First-principles data

ordered Hf0.5Zr0.5O2 (#115), neutral hafnium antisite on the zirconium site, 48-atom cell | HSE06@PBE | theoretical widest gap near the Fermi level: 6.329 eV | theoretical gap between filled and empty levels: 6.329 eV
ordered AlSe0.5S0.5 (100) surface (#31), 11.2 Å film | LDA | ionization energy: 5.45 eV
PdNi3Ge2Si2 (#6) | PBE | density of states within about 0.4 eV of the Fermi level: 0.319 states/eV per atom
FeCoPd (#107) | EAM (force field) | bulk modulus: 165 GPa
zinc blende Si0.5Ge0.5 (110) surface, 3.9 Å film, hydrogen-capped | vdW-DF-cx | theoretical smallest direct gap: 2.268 eV
ZrW6 (#69) | r²SCAN | volume: 16.6 Å³ per atom
HfZrSeS5 (#6) | SevenNet-l3i5+D3(BJ) (machine-learned potential) | shear modulus (Hill average): 13.85 GPa | Young's modulus (Hill average): 36.08 GPa | Poisson's ratio (Hill average): 0.303
CaSrF4 (R-3m), Lu substituting for Ca, 1 in 4 | PBEsol | lattice constant a: 3.984 Å | lattice constant c: 19.52 Å | mean distance from the doped site to its 8 nearest neighbours: 2.278 Å | change in volume per atom: 1.758 %
SiGe2N4 (010) surface (#11), 4.5 Å film | PBEsol | surface energy: 2.48 J/m²
Bi2Sb2Se3Te3 (#6) | MACE-MPA-0+D3(BJ) (machine-learned potential) | formation energy: -0.28 eV per atom
TaNb3Se16I2 (#23) | PBE (remark: doubtful: it includes the strain energy of another functional's geometry) | formation energy: -0.57 eV per atom
cubic perovskite BaTiO3 | PBEsol | lattice constant a: 3.978 Å; vs lab value: a = 3.996 Å (cubic perovskite)